crystal & system & method & remark & core-level Ga 2p3/2 binding energy (from the vacuum level of the adsorbate-free surface, calibrated to one measured line) [eV] \\
\hline
bare β-Ga2O3 (010) surface & surface Ga atom (bonded to 4 O, and to C of the adsorbate; 0.3 Å above the adsorbate-free surface's top heavy atom) beside reacted hexafluorobutadiene (split into F (on Ga) and C4F5 (on Ga and O)), coverage = 0.73/nm2 & HSE06 ΔSCF on r2SCAN+rVV10 geometries & its lab check passed, but had no case like this; the surface is metastable, as it has a lower form; its calibration, in a metal, may not carry over; other products may be lower & 1123.63 \\